Simulation summary

compound	space group	case	experiment	method	remark	result
(11-20) alpha-lithium aluminum oxide surface	-	8.4 Å slab	-	SevenNet-0+D3(BJ) (machine-learned potential)	-	surface energy 2.38 J m⁻²
(010) Ag3In2BiO6 surface	C2/m	10.2 Å slab	-	GGA-PBEsol	-	EA 3.57 eV
LaAuAl3	I4mm	(100) surface, 8.7 Å film	-	GGA-PBEsol	-	surface energy 1.39 J m⁻²
InS (indium monosulfide)	C2/m	2D form, 5 layers thick	bulk InS (β, orthorhombic, Pnnm): band gap 2.07 eV (indirect)	HSE03	-	calculated VBM–CBM gap 1.90 eV
(010) In3Ga2P3As2 surface	Imm2	4.0 Å slab	-	r²SCAN	-	ionization potential 5.31 eV
(001) W2MoSi6 surface	C222	19.8 Å slab	-	r²SCAN+D3(BJ)	-	surface energy 2.58 J m⁻²
TaNbCN	Pmm2	-	-	rev-vdW-DF2	-	density of states N(E) averaged over approximately E_F ± 0.4 eV 0.507 states/eV per atom
(11-20) TaNbSi surface	P3m1	6.7 Å slab	-	GGA-PBE	-	surface energy 1.28 J m⁻²
MnO (manganese monoxide)	R-3m	substitutional Cl impurity at the O site (ClO), on 1 of 14 sublattice sites	-	GGA-PBEsol	-	energy of substitution 3.28 eV
HfZrSi2O8	I-4	neutral Si vacancy (VSi) (site 2 of 2), 60-atom cell, chemical potentials of the pure elements	-	PET-OMat-S (machine-learned potential)	-	energy of formation 13.44 eV
Li2Si	R-3m	substitutional Ag impurity at the Li site (AgLi) (13-fold site), 6.25% Ag doping	-	revPBE+D3(BJ)	-	density of states N(E) averaged over approximately E_F ± 0.4 eV 0.186 states/eV per atom
H4FeMnO4	P2/m	-	-	rVV10	not the ground state	largest local spin magnetic moment μ_spin 4.181 Bohr magnetons
WReO6	P4/mmm	substitutional Cl impurity at the O site (ClO) (next to 2 W), 16.7% Cl doping	-	rVV10	-	density of states N(E) averaged over approximately E_F ± 0.4 eV 0.410 states/eV per atom
ScAlN2	C2/m	(010) surface, 7.6 Å film	-	revPBE	-	ionization potential 3.45 eV
Ti5Nb	P6/mmm	Hf substituting for Ti (14-fold site), 1 in 30	-	r²SCAN+SOC	doubtful: it includes the strain energy of another functional's geometry	energy of substitution 0.06 eV
Cd4SSeTe2	Pmm2	-	-	GGA-PBEsol	-	volume per atom 30.2 Å^3/atom